{"formula": "V_O near the a-La2O3/a-SiO2 interface", "case": "5.8 Å deep in the a-SiO2 layer measured from interface 2, bonded to 2 Si", "xc": "TASK", "remark": "one site in one model; shallow levels aren't counted; includes a wider rearrangement of the stack", "equilibrium trap charge state with EF at Ev of a-La2O3 [e]": 2, "stable defect charge for the Fermi level at the bottom of the conduction band of amorphous La2O3 [e]": 0.00}
{"formula": "an O vacancy near the interface of amorphous La2O3 on amorphous HfO2", "case": "2.3 Å into the amorphous HfO2 from interface 1, at a site bonded to 3 Hf", "xc": "r²SCAN", "remark": "one site in one model; shallow levels aren't counted; a lower structure may be missing", "equilibrium trap charge state with EF at Ev of a-La2O3 [e]": 2, "stable defect charge for the Fermi level at the bottom of the conduction band of amorphous La2O3 [e]": 0.00}